With PBEsol, we obtain for Au1 Co4 In3 (#187) a ρ_calc of 9.914 g/cm^3, a ⟨dNN⟩ of 2.563 Å, a lattice constant a of 2.889 Å, a c-axis length of 18.01 Å and a mean distance d_avg of the 12 nearest atoms from the Co site of 2.714 Å.